First-principles data

Compound	Space group	Case	Functional	Remark	Result
interstitial Ba atom in organosilicate glass (SiCOH) with 25% CH<sub>2</sub> bridges	-	q = +2, average of the lowest-energy sites of the cells	r²SCAN	the glass is a bond-switching model	Bader charge of Ba 1.70 e; net spin moment 0 μB
the aqueous cleavage of the Ge-Ge bond of GeH2(OH)-GeH3 (a cluster model of germanium) by water	-	3 further explicit waters, in pure water, direct path with no adduct	PBE0-D3(BJ)/SMD//B3LYP-D4	this method missed its lab check; ωB97M-V's barriers for Ge and SiGe are far above those from measured etch rates	Gibbs energy barrier at 25 °C (largest rise from the reactants or any minimum reached first) 143.1 kJ/mol; log10 of the Eyring rate per bond in s⁻¹ (25 °C, in pure water) -12.3
gas-phase reaction e + CrOBr<sub>2</sub> → CrBr<sub>2</sub> + O⁺ + 2e	-	-	B2GP-PLYP-D3(BJ)//ωB97X-D3(BJ)	not checked against measurements; spin-contaminated	thermochemical threshold energy at 0 K 18.52 eV
diamond cubic Si	Fd-3m	Rh on Si's site, in its lowest form at each charge	DD-r2SCAN	-	isotropic principal value of the elastic dipole (positive if it expands the crystal) (charge +1, Fermi level at the valence band top) -2.0 eV
gas-phase dissociative electron attachment e⁻ + GeH(OMe) → Ge(OMe) + H⁻	-	-	PBE0-D3(BJ)//ωB97X-D3(BJ)	not checked against measurements	thermochemical threshold energy at 0 K 2.21 eV
the gas-phase dissociative electron attachment e⁻ + SiH2(iPr) → SiH(iPr)⁻ + H	-	-	r2SCAN-D4//ωB97X-D3(BJ)	not checked against measurements	thermochemical threshold energy at 0 K 2.02 eV
uncovered amorphous Al<sub>2</sub>O<sub>3</sub> surface	-	reaction Al* + SiCl4(g) → [1 Si in Al's place, with 1 Cl adsorbed]* + AlCl3(g) at a top Al atom (originally bonded to 3 O), surface area of 1.11 nm² per cell	RPBE//r2SCAN+rVV10	not checked against measurements; one patch of a glass that a learned potential made	reaction energy of the conversion -1.22 eV
MnP-type PtSi with its (010) face coated by a thin layer of melt-quenched TiN	-	43 atoms/nm² layer, averaged over 2 samples, 134 Å² surface cell	PBEsol + SOC + Boltzmann transport	the same calculation in r2SCAN missed its lab check on pure metals; a learned potential made the layer; so thin a layer can crystallize, which makes the result depend on the cell	diffuseness 1 - p of electron scattering (share of drift momentum lost, 0 if specular) 0.771; added resistivity times thickness per surface of a thick film (averaged over current directions) 21.39 μΩ cm nm; added resistivity times thickness per surface of a thick film (current along [100]) 20.18 μΩ cm nm; added resistivity times thickness per surface of a thick film (current along [001]) 22.59 μΩ cm nm